Simulation summary

monoclinic SnPtTe4 (space group No. 10), antimony replacing tin, 1 out of 4
functional: PBE+D3(BJ)
a: 5.383 Å
lattice parameter b: 4.135 Å
c lattice constant: 7.292 Å
average nearest-neighbor distance at the 6-coordinate dopant site: 3.003 Å
volume change per atom: 0.202 %

monoclinic BiSbTe3 (space group No. 12), two-dimensional structure, 1 monolayer
functional: rev-vdW-DF2
E_vac − E_CBM: 4.45 eV

BaSrTiSnO6 (space group I-4), (100) surface, 11.3 Å film
functional: PBEsol
surface formation energy: 1.13 J/m^2

rhombohedral ordered ZrNCl0.5Br0.5 (space group No. 160)
functional: PBE+D3(BJ)
m_e*: 0.85 m_0

HfCu (space group Pm-3m)
functional: PBEsol
a: 3.191 Å
density ρ: 12.37 g/cc
average nearest-neighbor distance ⟨d_NN⟩: 2.764 Å
minimum interatomic distance: 2.764 Å

Hg2MgZn3Se6 (space group P1)
functional: MACE-MPA-0 (machine-learned potential)
formation energy: -0.63 eV atom⁻¹

ThPdSn (space group F-43m)
functional: PBEsol
calculated widest band gap in the vicinity of the Fermi level: 0.343 eV
calculated HOMO-LUMO gap: 0.343 eV

tetragonal CoCuAl (space group No. 107)
functional: PBE
average v_F: 3.947 10⁵ m/s
G_Hill: 72.89 GPa
VRH Young's modulus: 189.1 GPa
stiffness matrix element C11: 216.2 GPa
stiffness matrix element C12: 122.8 GPa
stiffness matrix element C13: 135.0 GPa

B27 TiSi, (100) surface plane, 12.9 Å thick
functional: PBEsol
DOS within ~0.2 eV of E_F: 0.536 states/eV per atom

orthorhombic ordered GaP0.4As0.6 (space group No. 44), (100) surface plane, 7.9 Å thick
functional: HSE06@PBE
E_vac − E_CBM: 3.75 eV

tetragonal MgHfN2 (space group No. 122), (110) surface plane, 6.9 Å thick
functional: optB88-vdW
E_vac − E_CBM: 2.58 eV

triclinic ZrGeSi2N4O2 (space group No. 1)
functional: SevenNet-0 (machine-learned potential)
G_Hill: 42.98 GPa
VRH Young's modulus: 112.1 GPa
maximum zone-centre phonon frequency ω_max of the modelled cell: 936.9 cm-1
enthalpy of mixing ΔH_mix from the Cm end members GeSiN2O and ZrSiN2O: 28.90 meV per atom
Poisson's ratio (Hill): 0.304
longitudinal sound speed in the polycrystalline material: 6.455 km/s

tetragonal ordered W0.5Mo0.5N (space group No. 107), (110) surface plane, 8.0 Å thick
functional: PET-OMat-S (machine-learned potential)
surface formation energy: 1.79 J/m^2

hexagonal MoRu (space group No. 187), (11-20) surface plane, 8.2 Å thick
functional: PBEsol
surface formation energy: 2.96 J/m^2

monoclinic In6TeSSe4 (space group No. 8), two-dimensional structure, 1 monolayer
functional: PBE+D3(BJ)
remark: doubtful
ionization potential (IP): 5.30 eV

cubic W (space group No. 223), (001) surface plane, 3.1 Å thick
functional: PBE
remark: doubtful
DOS within ~0.2 eV of E_F: 0.935 states/eV per atom

rhombohedral CdSnO3 (space group No. 155), neutral oxygen vacancy (4-fold site), 30-atom supercell
functional: r2SCAN
average nearest-neighbor outward relaxation at the defect site: -0.171 Å
maximum atomic displacement in the host lattice: 0.458 Å

rhombohedral ordered In0.2Ga0.4Al0.4As (space group No. 160)
functional: PBE
remark: doubtful: the gap is so narrow that the bands may be inverted
harmonic mean of the directional hole effective masses: 0.093 m_0

monoclinic TiVCo2Si2 (space group No. 11), (010) surface plane, 5.4 Å thick
functional: LDA
work function: 4.94 eV

LuInAl2O6 (space group R3)
functional: PBEsol
calculated bandgap energy: 2.86 eV

orthorhombic TiPBr (space group No. 59)
functional: optB88-vdW
remark: doubtful: it includes the strain energy of another functional's geometry
formation energy: -1.11 eV atom⁻¹

monoclinic BaLa2Cl8 (space group No. 12), (100) surface plane, 8.4 Å thick
functional: PBE+D3(BJ)
remark: doubtful: it includes the strain energy of another functional's geometry
surface formation energy: 0.41 J/m^2

trigonal Ag2PdSn (space group No. 156)
functional: PBEsol
volume per atom: 17.9 Å³ per atom

RhRu3 (space group P-6m2)
functional: PBE
DOS within ~0.4 eV of E_F: 0.902 states/eV per atom

trigonal ordered Ga0.5Al0.5N (space group No. 156), (11-20) surface plane, 7.9 Å thick
functional: PBE
ionization potential (IP): 5.67 eV

Sc2AlN3 (space group C2/c), (010) surface, 13.9 Å film
functional: PET-OMat-S (machine-learned potential)
surface formation energy: 2.41 J/m^2

monoclinic NiCu (space group No. 12), (100) surface plane, 16.2 Å thick
functional: vdW-DF-C09
DOS within ~0.2 eV of E_F: 1.119 states/eV per atom
spin polarisation in the vicinity of the Fermi level: -46.03 %
largest local magnetic moment (spin contribution): 0.350 μ_B

monoclinic ordered Ge0.5Si2.5N4 (space group No. 6), neutral silicon vacancy (site 5 of 5), 28-atom supercell
functional: PBEsol
remark: doubtful: the moment doesn't fit the electron count, so bands are partly filled on this k-mesh
total spin magnetic moment of the cell: 2.898 μ_B
largest local magnetic moment (spin contribution): 0.630 μ_B

MgO (space group Fm-3m), neutral O vacancy, 32-atom cell, Mg-rich
functional: r2SCAN
remark: doubtful: it includes the strain energy of another functional's geometry
defect formation energy: 1.44 eV

orthorhombic ordered AlP0.2As0.6Sb0.2 (space group No. 44), (010) surface plane, 6.1 Å thick
functional: PBE
remark: doubtful: the cell's symmetry or starting geometry may have kept it from a lower structure
average nearest-neighbor distance ⟨d_NN⟩: 2.464 Å
vertical distance between the film's topmost and bottommost nuclei: 4.912 Å
minimum interatomic distance: 2.374 Å

rhombohedral Au5Sb (space group No. 155), neutral antisite antimony on the gold sublattice (next to 9 Au and 3 Sb), 24-atom supercell
functional: PBE
remark: doubtful
DOS within ~0.4 eV of E_F: 0.307 states/eV per atom

rhombohedral GaInO3 (space group No. 148), (0001) surface plane, 18.8 Å thick
functional: PBE0@PBE
calculated minimum direct energy gap: 4.005 eV
experiment: bulk GaInO3 (β-Ga2O3 type, C2/m): band gap = 3.3 eV (approximate)